## SrAl12 (C2/m, No. 12), Ga_{Al} defect (site 3 of 3), 1/24 substitution
DFT-HSE06 results
ΔE_sub: -0.06 eV

## Sn2Si5 (C2/m, No. 12), P_{Si} defect (site 2 of 5), 1/30 substitution
DFT-PBEsol results
ΔE_sub: 0.35 eV